formula, space group, system, theory, remark, result
(0001) face of graphite, -, "one impact of a neutral 5 eV Ar atom, θi = 60° from the normal, impact parameters b1 = 1.42 Å and b2 = 1.17 Å (both top-layer C), Ts = 0 K, at F_max on the projectile", r2SCAN+rVV10 on r2SCAN geometries, "not checked against measurements; one trajectory, not a mean", "E_pot − E_pot(slab at rest, projectile at ∞) 0.94 eV"
alpha-Al2O3, "R-3c, #167", "Fe substituting for Al, charge -1, spin 2, about C1 symmetry, nucleus: Al with 6 O at 1.82 to 1.99 Å, 3.16 Å from the atom with the most spin", DD-PBE0 on HSE06 geometries, -, quadrupole coupling constant CQ(²⁷Al) -3.37 MHz; atomic spin population (Voronoi partitioning) 0.002 electrons
amorphous SiO2 surface with OH at an areal density of 4.1 nm⁻², -, "surface O atom (bonded to Si, and to Si of the adsorbate; 0.4 Å below the adsorbate-free surface's top heavy atom) beside the adsorbed product of the step O-H* + Si2H6 → O-SiH3* + SiH4, coverage = 0.69/nm2", r2SCAN ΔSCF on r2SCAN+rVV10 geometries, "its lab check passed, but had no case like this; one small patch, and a learned potential made the glass; the surface is metastable, as it has a lower form; the product may have lower forms", "O 1s BE (vs. E_vac of the adsorbate-free surface, one-point calibration to experiment) 538.08 eV; O 1s relative binding energy (substrate line set to zero) -0.13 eV; ΔBE_initial(O 1s) vs. substrate peak -0.29 eV; O 1s XPS shift due to final-state effects, measured from the substrate's own peak 0.16 eV"
diamond cubic Si, Fd-3m, "Sn on Si's site next to a vacancy of Si, net spin 1 μB at charge -1 and 0 μB at charge -2", HISS + one-dimensional multiphonon theory with HSE06 coupling, "it has rearranged away from the named sites; other routes probably dominate; such values missed their lab check badly, and real capture can be far faster", "direct multiphonon-emission cross section for conduction-band electron capture at 300 K, q = -1 6.4e-19 cm²"